formula, space group, method, result
Ti2Rh9Pd, P4/mmm, r2SCAN, electric field gradient V_zz at Ti -0.61 ×10²¹ V/m²; asymmetry parameter of the electric field gradient at Ti 0.00; magnitude of C_Q(Ti) 3.64 MHz; highest zero-field quadrupole resonance frequency of the Ti nuclei 0.780 MHz; electric field gradient V_zz at Pd -2.52 ×10²¹ V/m²; asymmetry parameter of the electric field gradient at Pd 0.00
V2Ni, Fmmm, r2SCAN, electric field gradient V_zz at V 1.20 ×10²¹ V/m²; asymmetry parameter of the electric field gradient at V 0.05; magnitude of C_Q(V) 1.51 MHz; highest zero-field quadrupole resonance frequency of the V nuclei 0.324 MHz; electric field gradient V_zz at Ni -0.85 ×10²¹ V/m²; asymmetry parameter of the electric field gradient at Ni 0.11
Y2Ni2Ag, #65, r2SCAN, electric field gradient V_zz at Y 3.59 ×10²¹ V/m²; asymmetry parameter of the electric field gradient at Y 0.85; electric field gradient V_zz at Ni 4.84 ×10²¹ V/m²; asymmetry parameter of the electric field gradient at Ni 0.35; magnitude of C_Q(Ni) 19.0 MHz; highest zero-field quadrupole resonance frequency of the Ni nuclei 9.66 MHz
AgNiScF6, #163, r2SCAN+U, electric field gradient V_zz at Sc 2.11 ×10²¹ V/m²; asymmetry parameter of the electric field gradient at Sc 0.00; magnitude of C_Q(Sc) 11.2 MHz; highest zero-field quadrupole resonance frequency of the Sc nuclei 2.41 MHz; electric field gradient V_zz at F -5.03 ×10²¹ V/m²; asymmetry parameter of the electric field gradient at F 0.73
Ca2PtInO6, P21/c, r2SCAN, electric field gradient V_zz at Ca -2.72 ×10²¹ V/m²; asymmetry parameter of the electric field gradient at Ca 0.37; magnitude of C_Q(Ca) 2.69 MHz; highest zero-field quadrupole resonance frequency of the Ca nuclei 0.568 MHz; electric field gradient V_zz at In -2.43 ×10²¹ V/m²; asymmetry parameter of the electric field gradient at In 0.50
Na8PbSi6O18, #166, r2SCAN, electric field gradient V_zz at Pb -6.87 ×10²¹ V/m²; asymmetry parameter of the electric field gradient at Pb 0.00; electric field gradient V_zz at Si -4.42 ×10²¹ V/m²; asymmetry parameter of the electric field gradient at Si 0.54
Sc6Ge2P3Se, #12, r2SCAN, electric field gradient V_zz at Ge 9.60 ×10²¹ V/m²; asymmetry parameter of the electric field gradient at Ge 0.33; magnitude of C_Q(Ge) 45.5 MHz; highest zero-field quadrupole resonance frequency of the Ge nuclei 7.52 MHz; electric field gradient V_zz at Se 2.14 ×10²¹ V/m²; asymmetry parameter of the electric field gradient at Se 0.17
MgGa5, C2/m, r2SCAN, electric field gradient V_zz at Mg 0.77 ×10²¹ V/m²; asymmetry parameter of the electric field gradient at Mg 0.71; magnitude of C_Q(Mg) 3.69 MHz; highest zero-field quadrupole resonance frequency of the Mg nuclei 1.02 MHz
AgCu5F12, P-1, r2SCAN+U, electric field gradient V_zz at Ag -16.6 ×10²¹ V/m²; asymmetry parameter of the electric field gradient at Ag 0.25
CrWO4, #14, r2SCAN+U, electric field gradient V_zz at Cr 3.76 ×10²¹ V/m²; asymmetry parameter of the electric field gradient at Cr 0.21; magnitude of C_Q(Cr) 13.6 MHz; highest zero-field quadrupole resonance frequency of the Cr nuclei 6.87 MHz; electric field gradient V_zz at W -34.9 ×10²¹ V/m²; asymmetry parameter of the electric field gradient at W 0.14
AgInS2, #166, r2SCAN, electric field gradient V_zz at Ag -21.6 ×10²¹ V/m²; asymmetry parameter of the electric field gradient at Ag 0.00; electric field gradient V_zz at In 1.54 ×10²¹ V/m²; asymmetry parameter of the electric field gradient at In 0.00; magnitude of C_Q(In) 28.8 MHz; highest zero-field quadrupole resonance frequency of the In nuclei 4.80 MHz
Gd2LuSbO7, #74, r2SCAN, electric field gradient V_zz at Lu 31.2 ×10²¹ V/m²; asymmetry parameter of the electric field gradient at Lu 0.25; magnitude of C_Q(Lu) 2635 MHz; highest zero-field quadrupole resonance frequency of the Lu nuclei 561 MHz; electric field gradient V_zz at Sb 10.3 ×10²¹ V/m²; asymmetry parameter of the electric field gradient at Sb 0.39
ω-RhCu2Al7, -, r2SCAN, electric field gradient V_zz at Rh 0.92 ×10²¹ V/m²; asymmetry parameter of the electric field gradient at Rh 0.00; electric field gradient V_zz at Cu -1.48 ×10²¹ V/m²; asymmetry parameter of the electric field gradient at Cu 0.09; magnitude of C_Q(Cu) 7.86 MHz; highest zero-field quadrupole resonance frequency of the Cu nuclei 3.94 MHz
Eu(SH)I, #186, r2SCAN+rVV10, electric field gradient V_zz at Eu 12.2 ×10²¹ V/m²; asymmetry parameter of the electric field gradient at Eu 0.00; magnitude of C_Q(Eu) 267 MHz; highest zero-field quadrupole resonance frequency of the Eu nuclei 80.2 MHz; electric field gradient V_zz at H 2.22 ×10²¹ V/m²; asymmetry parameter of the electric field gradient at H 0.00
Na2MoO2F4, #14, r2SCAN, electric field gradient V_zz at Mo 11.8 ×10²¹ V/m²; asymmetry parameter of the electric field gradient at Mo 0.82; magnitude of C_Q(Mo) 6.26 MHz; highest zero-field quadrupole resonance frequency of the Mo nuclei 1.70 MHz
Sc2NbGa3, #65, r2SCAN, electric field gradient V_zz at Sc -0.86 ×10²¹ V/m²; asymmetry parameter of the electric field gradient at Sc 0.54; magnitude of C_Q(Sc) 4.60 MHz; highest zero-field quadrupole resonance frequency of the Sc nuclei 0.955 MHz; electric field gradient V_zz at Nb 4.55 ×10²¹ V/m²; asymmetry parameter of the electric field gradient at Nb 0.98
YSc2Fe, #123, r2SCAN, electric field gradient V_zz at Fe 2.67 ×10²¹ V/m²; asymmetry parameter of the electric field gradient at Fe 0.00
NiMn2V3(PO4)6, #146, r2SCAN+U, electric field gradient V_zz at Ni 0.54 ×10²¹ V/m²; asymmetry parameter of the electric field gradient at Ni 0.00; magnitude of C_Q(Ni) 2.12 MHz; highest zero-field quadrupole resonance frequency of the Ni nuclei 1.06 MHz
NiAlCr4S8, #216, r2SCAN, electric field gradient V_zz at Ni -15.7 ×10²¹ V/m²; asymmetry parameter of the electric field gradient at Ni 0.00; magnitude of C_Q(Ni) 61.5 MHz; highest zero-field quadrupole resonance frequency of the Ni nuclei 30.7 MHz; electric field gradient V_zz at Al 0.40 ×10²¹ V/m²; asymmetry parameter of the electric field gradient at Al 0.00
LiAg2VS4, #121, r2SCAN, electric field gradient V_zz at Li 0.097 ×10²¹ V/m²; asymmetry parameter of the electric field gradient at Li 0.00; magnitude of C_Q(Li) 0.094 MHz; highest zero-field quadrupole resonance frequency of the Li nuclei 0.047 MHz; electric field gradient V_zz at Ag -2.66 ×10²¹ V/m²; asymmetry parameter of the electric field gradient at Ag 0.00
Ni5SnAs, #123, r2SCAN, electric field gradient V_zz at Sn -2.36 ×10²¹ V/m²; asymmetry parameter of the electric field gradient at Sn 0.00; electric field gradient V_zz at As 4.77 ×10²¹ V/m²; asymmetry parameter of the electric field gradient at As 0.00; magnitude of C_Q(As) 35.9 MHz; highest zero-field quadrupole resonance frequency of the As nuclei 17.9 MHz
Li4Co3OF11, #1, r2SCAN+U, electric field gradient V_zz at O -5.09 ×10²¹ V/m²; asymmetry parameter of the electric field gradient at O 0.24; magnitude of C_Q(O) 3.15 MHz; highest zero-field quadrupole resonance frequency of the O nuclei 0.934 MHz
Cs2AgGeCl5, #36, r2SCAN+rVV10, electric field gradient V_zz at Ag 11.7 ×10²¹ V/m²; asymmetry parameter of the electric field gradient at Ag 0.32; electric field gradient V_zz at Ge -8.97 ×10²¹ V/m²; asymmetry parameter of the electric field gradient at Ge 0.23; magnitude of C_Q(Ge) 42.5 MHz; highest zero-field quadrupole resonance frequency of the Ge nuclei 7.05 MHz
TiPH, P-6m2, r2SCAN, electric field gradient V_zz at Ti -1.18 ×10²¹ V/m²; asymmetry parameter of the electric field gradient at Ti 0.00; magnitude of C_Q(Ti) 7.03 MHz; highest zero-field quadrupole resonance frequency of the Ti nuclei 1.51 MHz; electric field gradient V_zz at P 0.48 ×10²¹ V/m²; asymmetry parameter of the electric field gradient at P 0.00
Rh3GaB, #194, r2SCAN, electric field gradient V_zz at Rh 2.09 ×10²¹ V/m²; asymmetry parameter of the electric field gradient at Rh 0.99; electric field gradient V_zz at Ga -0.07 ×10²¹ V/m²; asymmetry parameter of the electric field gradient at Ga 0.00; magnitude of C_Q(Ga) 0.298 MHz; highest zero-field quadrupole resonance frequency of the Ga nuclei 0.149 MHz
La2NiZn, #11, r2SCAN, electric field gradient V_zz at Ni -7.67 ×10²¹ V/m²; asymmetry parameter of the electric field gradient at Ni 0.91; magnitude of C_Q(Ni) 30.0 MHz; highest zero-field quadrupole resonance frequency of the Ni nuclei 17.0 MHz; electric field gradient V_zz at Zn 6.86 ×10²¹ V/m²; asymmetry parameter of the electric field gradient at Zn 0.58
CaCuSn2, #63, r2SCAN, electric field gradient V_zz at Ca 0.92 ×10²¹ V/m²; asymmetry parameter of the electric field gradient at Ca 0.97; magnitude of C_Q(Ca) 0.912 MHz; highest zero-field quadrupole resonance frequency of the Ca nuclei 0.176 MHz; electric field gradient V_zz at Cu -1.51 ×10²¹ V/m²; asymmetry parameter of the electric field gradient at Cu 0.26
TiNi2Pd3, #65, r2SCAN, electric field gradient V_zz at Ti 0.52 ×10²¹ V/m²; asymmetry parameter of the electric field gradient at Ti 0.64; magnitude of C_Q(Ti) 3.09 MHz; highest zero-field quadrupole resonance frequency of the Ti nuclei 0.633 MHz; electric field gradient V_zz at Ni 1.11 ×10²¹ V/m²; asymmetry parameter of the electric field gradient at Ni 0.59
CaInTe2, #123, r2SCAN+rVV10, electric field gradient V_zz at Ca 0.80 ×10²¹ V/m²; asymmetry parameter of the electric field gradient at Ca 0.00; magnitude of C_Q(Ca) 0.789 MHz; highest zero-field quadrupole resonance frequency of the Ca nuclei 0.169 MHz; electric field gradient V_zz at In 1.94 ×10²¹ V/m²; asymmetry parameter of the electric field gradient at In 0.00
LiBeGaCl4, #11, r2SCAN+rVV10, electric field gradient V_zz at Li -0.067 ×10²¹ V/m²; asymmetry parameter of the electric field gradient at Li 0.64; magnitude of C_Q(Li) 0.065 MHz; highest zero-field quadrupole resonance frequency of the Li nuclei 0.034 MHz; electric field gradient V_zz at Be -0.059 ×10²¹ V/m²; asymmetry parameter of the electric field gradient at Be 0.47
BaRhIn3, #62, r2SCAN, electric field gradient V_zz at Ba 8.93 ×10²¹ V/m²; asymmetry parameter of the electric field gradient at Ba 0.00; magnitude of C_Q(Ba) 51.0 MHz; highest zero-field quadrupole resonance frequency of the Ba nuclei 25.5 MHz; electric field gradient V_zz at Rh 0.51 ×10²¹ V/m²; asymmetry parameter of the electric field gradient at Rh 0.90
LiCuMgS2, #49, r2SCAN, electric field gradient V_zz at Li 0.044 ×10²¹ V/m²; asymmetry parameter of the electric field gradient at Li 0.77; magnitude of C_Q(Li) 0.042 MHz; highest zero-field quadrupole resonance frequency of the Li nuclei 0.023 MHz; electric field gradient V_zz at Cu -12.6 ×10²¹ V/m²; asymmetry parameter of the electric field gradient at Cu 0.26